First-principles data

FeMoCoPt (space group P4/mmm, tetragonal), 2/2 SL; WC; magnetization M 0.9 Bohr magnetons per atom
CsNiS2 (space group R-3m, rhombohedral); r2SCAN+rVV10; magnetization M 0.2 Bohr magnetons per atom
B2 NdHg; r2SCAN (remark: doubtful: the cells may be in different spin or electronic states, so their differences needn't come from the stated change); magnetization M 1.9 Bohr magnetons per atom
LaTaFeSn2 (space group Cmme, orthorhombic), 1/1 SL; WC; magnetization M 0.5 Bohr magnetons per atom
Mo3MnSn2C2 (space group P3m1, trigonal); PBEsol; magnetization M 0.1 Bohr magnetons per atom
TaRuCoAl (space group F-43m, cubic); LDA+SOC; magnetization M 0.2 Bohr magnetons per atom
LaPrCu2O6 (space group R-3), 2 + 2 superlattice; PBEsol; magnetization M 0.2 Bohr magnetons per atom
Ni6MnBi (space group Fm-3m, cubic), 1/1 SL; PBEsol; magnetization M 0.6 Bohr magnetons per atom
Nd2InAl (space group P4/mmm, tetragonal); LDA; magnetization M 1.8 Bohr magnetons per atom
Mn2FeNi (space group Cmmm, orthorhombic); rev-vdW-DF2 (remark: doubtful); magnetization M 0.4 Bohr magnetons per atom
MnCrB4 (space group P6/mmm, hexagonal), 2/2 SL; HISS; magnetization M 0.9 Bohr magnetons per atom
Zr2CuRh (space group Cmmm, orthorhombic), 2/2 SL; PBEsol; magnetization M 0.0 Bohr magnetons per atom